Calculated properties

| Crystal | System | Method | Result |
|---|---|---|---|
| one Cs atom on free-standing monolayer 1H-MoTe2 with O in place of one Te of the upper face | at the transition state for passing through | r2SCAN+rVV10 | height above the sheet's mid-plane -1.53 Å; Bader charge of Cs 0.61 e; Hirshfeld moment of Cs 0.00 μB; net spin moment 1 μB; shortest Cs-O distance 2.81 Å; shortest Cs-Te distance 3.02 Å |
| one Cr atom on free-standing monolayer 1H-MoS2 with one S vacancy in the upper face, at 6% biaxial tension | at the transition state for passing through | r2SCAN+rVV10 | height above the sheet's mid-plane 0.40 Å; Bader charge of Cr 0.90 e; Hirshfeld moment of Cr 2.54 μB; net spin moment 2 μB; shortest Cr-S distance 2.28 Å; shortest Cr-Mo distance 2.44 Å |
| one Pb atom on free-standing monolayer 1T-SnS2 with one S vacancy in the upper face | at the transition state for passing through | r2SCAN+rVV10 | height above the sheet's mid-plane -3.40 Å; Bader charge of Pb 1.02 e; Hirshfeld moment of Pb 0.00 μB; net spin moment 0.0 μB; shortest Pb-S distance 2.51 Å; deformation energy of the sheet 4.29 eV |